r2SCAN predicts that P in place of Al at the Σ = 9 (221) symmetric tilt grain boundary (tilt axis [1-10]) in CsCl-type RuAl (substituting for Al 1.7 Å from the boundary plane, one solute atom per 0.80 nm²) (remark: not checked against measurements) has an energy change on moving the solute from a substitutional site in bulk RuAl to the segregation site of 0.35 eV.